transition-state theory on rev-vdW-DF2//r²SCAN+rVV10 gives the reaction aniline → NHPh* + H* (by N-H scission) on amorphous HfO₂ with a surface F density of 6.7 nm⁻² (surface cell area 1.19 nm², p = 10 Pa) (remark: this method missed its lab check on sticking probabilities; one patch of a glass that a learned potential made; the slab has a lower form; with estimated vibrations) a lg(k_rev/s⁻¹), T = 250 °C of 12.3.